{"compound": "alpha-aluminum(III) oxide", "system": "Ir-on-Al substitution (Ir_Al), charge +2, spin 1, about C1 symmetry, nucleus: O with 3 Al at 1.88 to 2.04 Å and 1 Ir at 1.95 Å, 1.95 Å from the atom with the most spin", "method": "r2SCAN on HSE06 geometries", "atomic spin population (Voronoi partitioning) [electrons]": 0.090}
{"compound": "the product complex of the gas-phase protolysis Mo(CH3O)2F4 + CH3OH → Mo(CH3O)3F3 + HF", "system": "singlet", "method": "r2SCAN-D4//ωB97X-D3(BJ) (ωB97X-V for some structures)", "remark": "not checked against measurements", "enthalpy at 298 K with respect to the infinitely separated reactants [kJ mol⁻¹]": -38.6}